Q: What does r2SCAN give for B₄S₇Sn (space group Pmn2₁, orthorhombic)?
A: The average LO phonon energy is 24 meV.

Task: estimate the r2SCAN result for Ba6SnNb4O18 (space group R-3m).
Answer: average LO phonon energy 61 meV

Q: What does r2SCAN give for potassium gold oxide (KAuO₂) (space group Pmmm, orthorhombic)?
A: The average LO phonon energy is 38 meV.

Task: estimate the r2SCAN result for lanthanum zirconium oxide (La₄Zr₃O₁₂) (space group P1, triclinic).
Answer: average LO phonon energy 66 meV

Task: estimate the r2SCAN result for ZnC2O4 (space group P21/c).
Answer: average LO phonon energy 32 meV

Task: estimate the r2SCAN result for Ag₂GePbS₄ (space group Ama2, orthorhombic).
Answer: average LO phonon energy 19 meV

Task: estimate the r²SCAN+rVV10 and r²SCAN result for AsBiOSr₄ (space group I4mm, tetragonal).
Answer: average LO phonon energy 23 meV

Q: What does r²SCAN+rVV10 and r²SCAN give for stibioclaudetite (AsO₃Sb)?
A: The average LO phonon energy is 54 meV.

Q: What does r²SCAN+rVV10 and r²SCAN give for strontium calcium phosphide (Sr₂CaP₂) (space group Cmc2₁, orthorhombic)?
A: The average LO phonon energy is 31 meV.

Q: What does r²SCAN+rVV10 and r²SCAN give for ClInTe (space group P2₁/c, monoclinic)?
A: The average LO phonon energy is 17 meV.

Q: What does r2SCAN give for Sn(SO3)2 (space group P21/c)?
A: The average LO phonon energy is 57 meV.

Q: What does r²SCAN+rVV10 and r²SCAN give for PS₂ScSe₂ (space group P1̄, triclinic)?
A: The average LO phonon energy is 36 meV.

Q: What does r2SCAN give for La2MgZrO6 (space group P21/c)?
A: The average LO phonon energy is 66 meV.

Task: estimate the r2SCAN result for lead oxide (Pb₃O₄) (space group Pbam, orthorhombic).
Answer: average LO phonon energy 42 meV

Q: What does r2SCAN give for calcium silver vanadium oxide (CaAgVO₄) (space group Pnma, orthorhombic)?
A: The average LO phonon energy is 45 meV.

Q: What does r2SCAN give for F₅KNaNbO (space group Pna2₁, orthorhombic)?
A: The average LO phonon energy is 44 meV.